[PBE] Sr₄In₂PN (space group Amm2), -2% uniaxial deformation along [100]: cell length a = 5.447 Å, cell length b = 3.949 Å, cell length c = 22.57 Å, volumetric mass density = 4.277 g/cm3, mean nearest-neighbor separation = 2.834 Å, shortest P nearest-neighbour distance = 2.861 Å
[PBEsol] HfTiTa2O8 (space group C222) (remark: doubtful): N(E) within ~0.4 eV of EF = 0.428 states/eV per atom, degree of spin polarisation around EF = 62.82 %
[SevenNet-l3i5 (machine-learned potential)] Cu₂HgHfS₄ (space group I4̄2m): bulk modulus = 61 GPa
[rev-vdW-DF2] Mn₂AsCl (space group P4mm), (001) in-plane biaxial strain of +2.4%: cell length a = 3.996 Å, cell length c = 5.170 Å, volumetric mass density = 4.430 g/cm3, mean nearest-neighbor separation = 2.440 Å, shortest As nearest-neighbour distance = 2.463 Å, maximum distance from As to its first-shell neighbors = 2.463 Å
[PBEsol] Bi2SSeTe, sheet, -0.75% biaxial strain in its plane (remark: without LO-TO splitting): highest Γ-point phonon frequency = 234 1/cm
[PBE] InSe, sheet: formation energy per atom = -0.52 eV/atom
[PBEsol] Pb2BiTaO6 (space group Pmna): mean atomic volume = 15.0 A^3/atom
[MACE-MPA-0 (machine-learned potential)] ordered In₀.₅AlGa₀.₅O₃ (space group R3): mean atomic volume = 10.0 A^3/atom
[PBEsol] ordered Al₀.₇₅Ga₀.₂₅Bi (space group P4̄3m): mean atomic volume = 31.9 A^3/atom
[PBEsol] ordered Mg₀.₅Zn₀.₅O (space group P3m1), +0.75% uniaxial deformation along [0001]: hole conductivity effective mass (directional harmonic mean) = 1.000 m_e, total energy per atom referenced to zero strain = 0.202 meV atom⁻¹, stress along the uniaxial loading direction (positive for tension) = 0.872 GPa
[PBEsol] Hf₃SnO₈ (space group P4̄3m): calculated lowest direct band-gap energy E_dir = 3.971 eV
[PBEsol] ordered Hf₀.₅Ti₀.₅WSi₂ (space group Pm), (001) in-plane biaxial strain of -1%: maximum distance from Ti to its first-shell neighbors = 2.700 Å, strain perpendicular to the (001) plane = 0.984 %